Relaxed structures from a DFT study of interstitial N at the 30° Shockley partial in C (Fd-3m)

They can include metastable forms and reference structures, such as a clean host or a free molecule. Learned potentials proposed many of the starting structures, and made any amorphous part.

The defect in the dipole's cell (C576N, net moment 1 μB), relaxed in r2SCAN:
577
Lattice="13.4648 -12.3769 0.6472 12.7765 12.3769 -0.4994 0 0 10.0687" pbc="T T T"
C 7.856 5.913 -0.187
C 10.814 3.849 -0.062
C 16.621 4.383 -0.068
C 12.256 5.906 -0.06
C 16.61 5.914 -0.082
C 9.329 6.423 -0.123
C 13.71 6.42 -0.053
C 18.054 6.435 -0.122
C 9.342 7.973 -0.117
C 10.816 8.483 -0.057
C 9.403 1.781 -0.026
C 13.778 1.798 0.015
C 10.849 2.307 -0.019
C 15.213 2.319 -0.004
C 15.182 3.859 -0.039
C 12.268 4.365 -0.047
C 13.718 7.96 -0.041
C 15.169 8.471 -0.046
C 10.854 10.028 -0.015
C 15.192 10.01 -0.012
C 12.326 10.544 0.02
C 8.117 -0.293 0.133
C 12.401 -0.264 0.086
C 9.509 0.236 0.076
C 13.834 0.254 0.069
C 8.143 -1.854 0.207
N 21.432 -0.505 0.219
C 6.736 -3.94 0.315
C 6.735 -2.454 0.304
C 19.845 -2.3 0.319
C 5.279 -4.427 0.377
C 19.841 -3.856 0.359
C 21.371 -1.905 0.405
C 3.85 -1.859 0.466
C 3.884 -0.282 0.557
C 2.503 0.25 0.619
C 2.627 1.814 0.739
C 25.868 -0.264 0.758
C 24.44 0.268 0.787
C 4.129 2.315 0.801
C 4.16 3.861 0.86
C 21.658 2.372 1.032
C 21.682 3.906 1.02
C 5.643 4.356 0.972
C 7.121 6.443 1.034
C 8.607 3.84 1.133
C 18.785 4.42 1.126
C 18.78 5.937 1.114
C 6.026 -0.436 1.2
C 7.183 1.743 1.152
C 20.197 1.946 1.196
C 8.639 2.293 1.183
C 17.375 2.342 1.22
C 13.004 3.852 1.223
C 17.35 3.88 1.182
C 10.071 4.362 1.172
C 14.449 4.369 1.216
C 10.062 5.91 1.157
C 14.437 5.907 1.204
C 11.526 6.423 1.19
C 15.884 6.423 1.187
C 11.536 7.968 1.204
C 15.888 7.955 1.193
C 12.999 8.479 1.225
C 14.58 -0.258 1.336
C 11.66 0.25 1.334
C 16.011 0.265 1.315
C 11.595 1.792 1.266
C 15.949 1.81 1.258
C 13.038 2.311 1.259
C 13.032 10.023 1.266
C 14.491 10.537 1.272
C 11.74 -10.543 1.387
C 13.202 -10.029 1.386
C 13.238 -8.485 1.431
C 14.702 -7.976 1.445
C 13.237 -3.86 1.442
C 13.203 -2.319 1.408
C 10.29 -1.816 1.419
C 14.647 -1.802 1.4
C 10.229 -0.273 1.36
C 18.877 -0.205 1.378
C 21.32 0 1.401
C 7.347 0.202 1.35
C 10.35 -7.961 1.478
C 10.354 -6.427 1.485
C 14.713 -6.431 1.464
C 11.802 -5.913 1.463
C 16.178 -5.921 1.494
C 11.79 -4.375 1.453
C 16.17 -4.372 1.484
C 8.887 -3.881 1.499
C 17.634 -3.852 1.521
C 8.862 -2.345 1.466
C 17.61 -2.302 1.476
C 19.08 -1.751 1.508
C 19.117 -6.455 1.613
C 7.456 -5.933 1.567
C 7.451 -4.414 1.56
C 6.009 -1.908 1.55
C 20.592 -4.367 1.671
C 4.556 -3.914 1.658
C 4.572 -2.392 1.671
C 20.098 0.516 1.747
C 22.073 -3.863 1.77
C 22.103 -2.299 1.799
C 4.737 0.213 1.791
C 23.59 -1.802 1.89
C 1.781 -0.272 1.858
C 0.361 0.259 1.893
C 23.706 -0.232 2.039
C 4.864 1.764 2.055
C 22.356 0.395 2.261
C 22.396 1.921 2.269
C 6.386 2.246 2.3
C 6.385 3.821 2.281
C 7.858 4.352 2.349
C 20.955 4.434 2.31
C 7.856 5.917 2.33
C 19.482 2.5 2.422
C 19.49 3.969 2.385
C 16.621 4.385 2.45
C 16.61 5.917 2.435
C 9.326 6.431 2.392
C 18.055 6.438 2.396
C 9.336 7.988 2.403
C 9.395 1.779 2.493
C 13.779 1.799 2.531
C 18.079 1.862 2.492
C 10.846 2.305 2.499
C 15.213 2.32 2.513
C 10.812 3.848 2.455
C 15.182 3.86 2.477
C 12.267 4.365 2.469
C 12.256 5.907 2.456
C 13.711 6.421 2.463
C 13.72 7.962 2.474
C 10.811 8.492 2.457
C 15.174 8.474 2.469
C 10.842 10.04 2.504
C 15.205 10.015 2.502
C 12.32 10.548 2.537
C 13.91 -10.55 2.629
C 12.407 -0.263 2.602
C 16.709 -0.243 2.61
C 9.47 0.238 2.606
C 13.839 0.256 2.585
C 18.084 0.284 2.577
C 11.053 -9.988 2.691
C 15.385 -10.036 2.652
C 11.076 -8.461 2.718
C 15.423 -8.493 2.704
C 12.524 -7.959 2.703
C 12.531 -6.423 2.717
C 13.984 -5.913 2.719
C 9.619 -4.385 2.745
C 13.973 -4.373 2.71
C 11.059 -3.864 2.712
C 15.427 -3.858 2.721
C 11.028 -2.325 2.679
C 15.391 -2.317 2.684
C 8.12 -1.835 2.728
C 12.463 -1.806 2.656
C 16.837 -1.79 2.692
C 8.026 -0.302 2.66
C 16.899 -7.99 2.752
C 8.184 -6.43 2.803
C 16.912 -6.437 2.77
C 9.629 -5.914 2.758
C 18.384 -5.925 2.835
C 18.383 -4.36 2.818
C 6.717 -3.897 2.836
C 6.702 -2.353 2.825
C 5.276 -4.416 2.895
C 19.859 -3.828 2.883
C 19.862 -2.248 2.864
C 3.886 -1.858 2.979
C 21.388 -1.748 3.085
C 3.99 -0.302 3.06
C 2.552 0.245 3.117
C 2.64 1.81 3.249
C 25.867 -0.261 3.282
C 24.45 0.274 3.321
C 20.208 0.496 3.308
C 4.135 2.308 3.313
C 21.562 -0.167 3.433
C 4.164 3.859 3.374
C 21.669 2.442 3.539
C 21.681 3.944 3.549
C 5.645 4.356 3.487
C 20.231 1.964 3.616
C 8.604 3.837 3.65
C 18.776 5.946 3.645
C 7.121 6.444 3.55
C 7.161 1.736 3.678
C 8.632 2.287 3.702
C 17.363 2.35 3.747
C 13.004 3.852 3.739
C 17.344 3.888 3.709
C 10.07 4.36 3.687
C 14.449 4.37 3.733
C 18.778 4.435 3.661
C 10.062 5.909 3.67
C 14.437 5.907 3.72
C 11.526 6.422 3.704
C 15.883 6.423 3.704
C 11.538 7.968 3.717
C 15.887 7.953 3.712
C 13.002 8.478 3.739
C 18.927 -0.191 3.82
C 11.663 0.25 3.843
C 15.99 0.266 3.848
C 11.596 1.793 3.781
C 15.94 1.813 3.785
C 13.037 2.311 3.776
C 13.036 10.021 3.778
C 14.496 10.536 3.783
C 11.75 -10.532 3.912
C 13.207 -10.024 3.908
C 13.241 -8.481 3.95
C 13.202 -2.319 3.927
C 10.291 -1.816 3.93
C 14.643 -1.801 3.921
C 10.236 -0.272 3.868
C 14.569 -0.257 3.866
C 7.272 0.2 3.934
C 14.703 -7.972 3.964
C 10.353 -7.943 3.999
C 10.357 -6.417 4.005
C 14.714 -6.428 3.982
C 11.803 -5.908 3.982
C 16.179 -5.918 4.011
C 11.791 -4.373 3.971
C 16.171 -4.369 4.001
C 8.888 -3.88 4.011
C 13.236 -3.859 3.96
C 17.636 -3.846 4.038
C 8.864 -2.344 3.977
C 17.606 -2.293 3.994
C 19.074 -1.736 4.021
C 19.119 -6.453 4.128
C 7.454 -5.928 4.079
C 7.451 -4.412 4.068
C 20.594 -4.363 4.189
C 4.552 -3.917 4.181
C 4.562 -2.399 4.207
C 5.984 -1.905 4.16
C 22.075 -3.865 4.295
C 22.105 -2.311 4.349
C 23.6 -1.812 4.423
C 1.798 -0.273 4.361
C 4.66 0.219 4.373
C 0.38 0.258 4.396
C 5.971 -0.434 4.522
C 23.696 -0.244 4.568
C 4.844 1.773 4.584
C 22.251 0.314 4.671
C 22.355 1.876 4.745
C 6.378 2.257 4.819
C 6.382 3.824 4.798
C 20.956 4.437 4.83
C 7.857 5.914 4.844
C 19.524 2.387 4.917
C 19.511 3.921 4.897
C 7.858 4.351 4.865
C 9.33 6.424 4.906
C 18.052 6.441 4.917
C 9.343 7.974 4.916
C 9.403 1.78 5.008
C 18.109 1.843 4.998
C 10.85 2.307 5.014
C 15.208 2.321 5.033
C 10.814 3.847 4.971
C 15.179 3.861 4.997
C 12.268 4.365 4.985
C 16.617 4.387 4.97
C 12.257 5.905 4.972
C 16.608 5.918 4.955
C 13.711 6.42 4.98
C 13.72 7.959 4.991
C 10.819 8.482 4.972
C 15.17 8.47 4.986
C 10.861 10.025 5.018
C 15.194 10.009 5.02
C 13.921 -10.55 5.142
C 12.399 -0.263 5.122
C 16.757 -0.242 5.111
C 9.51 0.236 5.11
C 13.829 0.255 5.106
C 18.191 0.3 5.07
C 13.774 1.799 5.051
C 12.335 10.542 5.05
C 11.039 -10.01 5.201
C 15.391 -10.037 5.167
C 11.068 -8.47 5.235
C 15.427 -8.493 5.219
C 12.521 -7.964 5.22
C 12.529 -6.424 5.235
C 13.984 -5.914 5.236
C 13.973 -4.372 5.227
C 11.057 -3.862 5.23
C 15.428 -3.857 5.238
C 11.024 -2.324 5.197
C 15.392 -2.314 5.201
C 8.143 -1.853 5.242
C 12.46 -1.805 5.174
C 16.842 -1.787 5.207
C 8.117 -0.293 5.167
C 16.901 -7.991 5.267
C 8.179 -6.423 5.325
C 16.912 -6.438 5.286
C 9.627 -5.911 5.278
C 9.616 -4.382 5.264
C 18.381 -4.362 5.334
C 6.735 -2.453 5.339
C 18.383 -5.927 5.35
C 5.278 -4.423 5.414
C 6.736 -3.938 5.351
C 19.855 -3.832 5.398
C 19.853 -2.252 5.382
C 3.852 -1.86 5.499
C 21.379 -1.773 5.607
C 3.887 -0.282 5.589
C 2.508 0.25 5.651
C 25.89 -0.265 5.782
C 24.477 0.264 5.815
C 2.631 1.814 5.772
C 4.13 2.315 5.835
C 21.512 -0.211 5.888
C 4.161 3.861 5.894
C 21.667 2.403 6.044
C 5.644 4.355 6.005
C 21.681 3.923 6.059
C 7.121 6.438 6.065
C 6.026 -0.436 6.235
C 7.183 1.743 6.186
C 20.227 1.919 6.17
C 8.639 2.291 6.217
C 8.608 3.837 6.165
C 17.349 3.883 6.22
C 10.072 4.358 6.203
C 18.784 4.424 6.166
C 10.065 5.901 6.185
C 14.437 5.908 6.239
C 18.779 5.94 6.155
C 11.529 6.417 6.221
C 15.884 6.424 6.223
C 11.543 7.96 6.233
C 15.888 7.956 6.228
C 11.595 1.793 6.301
C 15.948 1.812 6.295
C 13.037 2.311 6.295
C 17.373 2.345 6.256
C 13.003 3.852 6.258
C 14.449 4.37 6.252
C 13.005 8.475 6.257
C 13.042 10.018 6.297
C 14.497 10.535 6.304
C 11.757 -10.541 6.418
C 13.211 -10.027 6.419
C 13.202 -2.319 6.444
C 14.645 -1.801 6.437
C 10.229 -0.273 6.396
C 14.578 -0.257 6.375
C 18.89 -0.205 6.36
C 7.347 0.202 6.384
C 11.659 0.25 6.37
C 16.007 0.266 6.354
C 13.242 -8.484 6.465
C 10.351 -7.954 6.514
C 14.704 -7.975 6.48
C 10.355 -6.423 6.522
C 14.714 -6.43 6.499
C 11.803 -5.911 6.498
C 16.178 -5.92 6.528
C 11.79 -4.374 6.488
C 16.169 -4.372 6.518
C 8.887 -3.88 6.535
C 13.236 -3.859 6.477
C 8.862 -2.344 6.501
C 17.601 -2.302 6.51
C 10.29 -1.815 6.454
C 19.058 -1.753 6.538
C 20.214 0.44 6.495
C 19.118 -6.457 6.645
C 7.455 -5.929 6.606
C 7.45 -4.412 6.598
C 17.632 -3.851 6.554
C 6.009 -1.908 6.585
C 20.596 -4.374 6.7
C 4.556 -3.913 6.694
C 4.572 -2.391 6.706
C 22.083 -3.887 6.8
C 22.119 -2.343 6.842
C 4.737 0.213 6.825
C 23.623 -1.832 6.924
C 1.791 -0.273 6.888
C 0.379 0.256 6.92
C 23.758 -0.264 7.036
C 22.375 0.27 7.063
C 4.864 1.763 7.09
C 22.396 1.853 7.227
C 6.385 2.245 7.334
C 6.384 3.819 7.314
C 20.96 4.425 7.343
C 19.507 2.449 7.422
C 19.503 3.938 7.408
C 7.858 4.348 7.382
C 7.857 5.907 7.361
C 9.333 6.412 7.419
C 18.056 6.436 7.433
C 9.348 7.949 7.423
C 9.395 1.779 7.528
C 18.1 1.848 7.513
C 10.846 2.305 7.534
C 15.215 2.319 7.549
C 10.813 3.847 7.49
C 15.183 3.859 7.514
C 12.267 4.364 7.504
C 16.622 4.383 7.486
C 12.257 5.905 7.491
C 16.611 5.916 7.472
C 13.712 6.42 7.499
C 13.722 7.961 7.51
C 10.823 8.471 7.487
C 15.175 8.473 7.504
C 10.867 10.013 7.53
C 15.206 10.014 7.537
C 12.408 -0.262 7.639
C 16.736 -0.245 7.636
C 9.47 0.238 7.641
C 13.84 0.255 7.622
C 18.131 0.284 7.585
C 13.78 1.799 7.567
C 12.336 10.537 7.567
C 13.918 -10.552 7.661
C 11.053 -10.018 7.706
C 15.388 -10.037 7.686
C 11.072 -8.476 7.748
C 15.424 -8.494 7.738
C 12.522 -7.967 7.736
C 13.973 -4.374 7.745
C 11.058 -3.865 7.747
C 11.028 -2.326 7.714
C 15.392 -2.317 7.718
C 12.464 -1.806 7.691
C 16.839 -1.791 7.725
C 8.025 -0.302 7.695
C 16.899 -7.991 7.786
C 8.184 -6.435 7.841
C 12.529 -6.427 7.751
C 16.911 -6.44 7.804
C 9.629 -5.917 7.794
C 13.984 -5.915 7.753
C 9.618 -4.386 7.781
C 18.381 -4.368 7.849
C 15.426 -3.859 7.755
C 8.12 -1.835 7.764
C 18.382 -5.93 7.867
C 5.276 -4.417 7.931
C 6.716 -3.896 7.872
C 19.858 -3.845 7.908
C 6.701 -2.352 7.86
C 19.864 -2.275 7.882
C 3.886 -1.858 8.015
C 21.413 -1.813 8.068
C 3.99 -0.302 8.097
C 21.639 -0.245 8.218
C 2.551 0.244 8.153
C 20.301 0.413 8.185
C 25.887 -0.269 8.301
C 24.481 0.253 8.325
C 2.64 1.809 8.285
C 4.134 2.307 8.348
C 4.163 3.857 8.408
C 21.682 2.377 8.539
C 5.643 4.352 8.521
C 20.267 1.884 8.593
C 21.689 3.906 8.569
C 7.119 6.432 8.582
C 7.161 1.736 8.713
C 8.632 2.286 8.737
C 8.604 3.836 8.685
C 17.352 3.877 8.74
C 10.07 4.358 8.723
C 18.788 4.412 8.688
C 10.063 5.904 8.707
C 18.782 5.933 8.676
C 11.527 6.419 8.741
C 15.883 6.422 8.74
C 15.887 7.953 8.747
C 18.996 -0.217 8.808
C 11.597 1.793 8.816
C 15.952 1.809 8.816
C 13.038 2.311 8.811
C 17.379 2.338 8.776
C 13.004 3.852 8.775
C 14.45 4.369 8.768
C 14.437 5.907 8.756
C 11.54 7.963 8.754
C 13.003 8.476 8.776
C 13.039 10.02 8.814
C 14.496 10.536 8.821
C 11.752 -10.551 8.935
C 13.206 -10.03 8.938
C 10.236 -0.272 8.903
C 14.581 -0.258 8.899
C 11.664 0.25 8.878
C 16.012 0.263 8.878
C 13.238 -8.487 8.982
C 10.352 -7.962 9.028
C 14.701 -7.976 8.998
C 10.355 -6.428 9.038
C 14.713 -6.431 9.016
C 11.802 -5.914 9.015
C 16.178 -5.921 9.045
C 11.79 -4.376 9.006
C 16.17 -4.372 9.034
C 8.888 -3.882 9.045
C 13.236 -3.86 8.994
C 8.864 -2.345 9.012
C 13.203 -2.319 8.962
C 17.611 -2.3 9.021
C 10.291 -1.816 8.965
C 14.647 -1.802 8.955
C 19.086 -1.76 9.039
C 7.271 0.2 8.969
C 7.457 -5.935 9.113
C 7.451 -4.416 9.103
C 17.636 -3.853 9.069
C 19.116 -6.461 9.162
C 20.592 -4.387 9.215
C 4.552 -3.918 9.216
C 4.562 -2.399 9.242
C 5.983 -1.905 9.196
C 22.088 -3.92 9.298
C 22.125 -2.414 9.308
C 23.624 -1.85 9.433
C 1.793 -0.273 9.4
C 4.658 0.219 9.409
C 0.372 0.256 9.433
C 23.743 -0.285 9.541
C 22.34 0.192 9.468
C 5.97 -0.434 9.558
C 4.843 1.773 9.619
C 22.353 1.799 9.753
C 6.381 3.824 9.834
C 6.378 2.257 9.855
C 19.537 2.341 9.949
C 19.523 3.892 9.92
C 7.857 4.352 9.902
C 20.963 4.41 9.856
C 18.123 1.828 10.028
C 16.784 -0.247 10.141
C 18.24 0.297 10.101
C 13.915 -10.553 10.177
C 11.029 -10.039 10.227
C 15.387 -10.039 10.202
C 11.025 -2.326 10.231
C 15.398 -2.314 10.234
C 12.461 -1.806 10.208
C 16.855 -1.789 10.239
C 11.06 -8.487 10.265
C 15.424 -8.496 10.254
C 12.517 -7.973 10.253
C 16.898 -7.994 10.302
C 12.526 -6.43 10.268
C 16.91 -6.442 10.321
C 9.627 -5.919 10.309
C 13.983 -5.917 10.27
C 9.616 -4.386 10.297
C 13.973 -4.374 10.261
C 11.056 -3.865 10.264
C 15.43 -3.858 10.272
C 8.182 -6.438 10.355
C 18.379 -5.934 10.385
C 18.376 -4.376 10.367
